Simulation summary

* Cu₂HgSnTe₃S (space group Cm): DFT (r2SCAN) electron-phonon coupling λ with 0.05 holes per atom in r2SCAN 0.171, logarithmic mean energy of the phonons that couple with 0.05 holes per atom in r2SCAN 8.2 meV, superconducting temperature by anisotropic theory with 0.05 holes per atom in r2SCAN 0.0 K, superconducting temperature with 0.05 holes per atom in r2SCAN 0.0 K
* Dy₂SiO₅ (space group C2/c), gap: HSE06, wavelength: 589, thickness: 500: r2SCAN with independent particles and HSE06's gap spread of the onset of absorption between polarisations 0.51 eV, absorption coefficient at 589 nm 0.00 per μm, limiting solar efficiency of a film 500 nm thick 0.0 %, electronic permittivity by independent particles 3.17, Abbe number 58.0
* Ba3Au4Sn4 (space group Immm): DFT-PBEsol density 8.88 g/cm³, energy above competing phases 34 meV/atom, states at Fermi level 0.51 per eV per atom
* Ca2AlTaO6 (space group P21/c): r2SCANh net magnetic moment 0.00 μB/atom
* BiFe(BO₃)₂ (space group R3̄): Boltzmann equation in r2SCAN+U share of the lattice thermal conductivity that is tunnelling between modes at 300 K by the Boltzmann equation in r2SCAN+U 9.07 %, mean width of the phonons, as a share of their frequency, in r2SCAN+U at 300 K 2.4 %
* CaNi₇O₁₂ (space group Im3̄): DFT (r2SCAN) volume 9.0 Å³/atom
* Ti₇Ge₃O₂₀ (space group Cmmm): DFT (r2SCAN) formation energy -2.85 eV/atom
* NbCuSi (space group Pnma): DFT (r2SCAN) shear modulus 104 GPa, Young's modulus 266 GPa
* VFeAs₂ (space group P2₁/m): DFT (r2SCAN) volume 15.2 Å³/atom
* La₄MgTi₃O₁₂ (space group P1̄): DFT (r2SCAN) bulk modulus 164 GPa
* CsLaSe₂(101̄7) surface (space group R3̄m): DFT (r2SCAN) surface energy 0.35 J/m2
* scandium oxysulphide (space group P6₃/mmc): r2SCAN+rVV10 largest acousto-optic figure of merit for longitudinal sound 0.50 10⁻¹⁵ s³/kg, largest Brillouin figure n⁷p²/ρv 70.9 10⁻⁹ m² s/kg, change of the mean refractive index with pressure 0.74 10⁻³ per GPa, largest stress-optic coefficient 2.73 per TPa
* BeZnSn2As4 (space group I-42m): Boltzmann equation in the hybrid HSE06 share of the lattice thermal conductivity that is tunnelling between modes at 300 K by the Boltzmann equation in HSE06 0.00 %, ratio of the best direction's lattice thermal conductivity to the worst's at 300 K by the Boltzmann equation in HSE06 1.23, lattice thermal conductivity in its worst direction at 300 K by the Boltzmann equation in HSE06 18.18 W/(m K), mean width of the phonons, as a share of their frequency, at 300 K by the Boltzmann equation in HSE06 0.50 %, mean lattice thermal conductivity in HSE06 at 300 K 21.01 W/(m K)
* Ti₆Al₂C(0001) surface (space group P3̄m1): DFT (r2SCAN) surface energy 1.96 J/m2
* ilmenite sodium metabismuthate, temperature: 600, carriers: holes, doping: 19: DFT (r2SCAN) mobility of holes at 600 K by AMSET along the second-best axis 0.0 cm²/(V s), share of polar phonons in the pure crystal's scattering of holes at 600 K 84 %, rate at which polar phonons scatter holes in the pure crystal at 600 K 453.9 per ps, mobility with 10¹⁹ holes per cm³ at 600 K by AMSET 0.0 cm²/(V s), conductivity with 10¹⁹ holes per cm³ at 600 K by AMSET 0.00 S/cm, peak power factor with holes at 600 K by AMSET along the best axis 1.5 μW/(cm K²)
* NiGeTeO₆ (space group P4₂nm): r2SCAN+U largest atomic moment 1.70 μB, magnetisation 0.00 T, lead of parallel spins over the best other order -7 meV per magnetic atom
* Hf₄AlP(211) surface (space group P4/mcc): DFT (r2SCAN) work function 4.09 eV
* Tl₂PbZrSe₄ (space group C2/c): DFT (r2SCAN) shear modulus 22 GPa, Young's modulus 56 GPa
* BiAlTeO6 (space group P-31c): r2SCAN+rVV10 with the gap of HSE06, with independent particles film's extinction coefficient k at 633 nm 0.00, film's refractive index n at 633 nm 2.10
* Rb2SeCl6 (space group Fm-3m): DFT (r2SCAN) density 3.00 g/cm³, energy above competing phases -90 meV/atom, cohesive energy 2.64 eV/atom; vs measured: density = 3.07 g/cm³ (cubic I1_1)
* Ba₂La₂MgTi₃O₁₂(112̄) surface (space group P1): DFT (r2SCAN) surface energy 1.25 J/m2
* Ba₂CaRh (space group Immm): r2SCAN+rVV10 (remark: the magnetic order is undecided) net magnetic moment 0.07 μB/atom
* Hf₄C₃N (space group R3̄m): DFT (r2SCAN) phonon-limited resistivity at 300 K along the best direction in r2SCAN 11.28 μΩ cm, ratio of the highest to the lowest resistivity by direction in r2SCAN 1.91, phonon-limited resistivity at 77 K by Ziman's formula in r2SCAN 1.18 μΩ cm, rise of the phonon-limited resistivity with temperature at 300 K in r2SCAN 0.489 % per K, Drude lifetime of the electrons at 300 K in r2SCAN 16.5 fs, plasma energy in r2SCAN 4.70 eV
* chromium aluminium carbide MAX phase (space group P6₃/mmc): r2SCAN, for the best-conducting or the mean polarisation (remark: above a zero of ε1 at 1.01 eV that is too damped to count) energy of the lowest plasmon for the best-conducting or the mean polarisation 14.41 eV
* Zr₂GaN (space group P6₃/mmc): phonons alone in r2SCAN, at 300 K mean free path of electrons at 300 K in r2SCAN, with any correction for spin-orbit coupling 6.5 nm, phonon-limited resistivity at 300 K in r2SCAN, with any correction for spin-orbit coupling 29.43 μΩ cm
* Cu₂SiTe₃ (space group Cmc2₁): r2SCAN+rVV10 formation energy -0.08 eV/atom
* lead chloride hydroxide (space group Pnma): hybrid DFT (HSE06) theoretical band gap 4.44 eV
* YNb₃O₉ (space group P2₁/m): DFT (r2SCAN) formation energy -3.14 eV/atom
* SmAgIn₂ (space group P4/mmm): DFT (r2SCAN) volume 23.9 Å³/atom
* GaSiO3 (space group P-31m): r2SCAN, intrinsic part, bands filled at 300 K spin Hall conductivity in r2SCAN 0 ħ/e S/cm, spin Hall conductivity in r2SCAN with the spin along its own flow 0 ħ/e S/cm
* BiScTeO₆ (space group P3̄1c): phonons at Γ and the response to a field (r2SCAN+rVV10) static permittivity, as AMSET was given it 25.9, polar phonon's effective energy 49 meV
* SrZn₂O₃ (space group Immm): HSE06 with spin-orbit coupling where it matters, averaged at 300 K, over all directions mean hole mass in HSE06 1.10 mₑ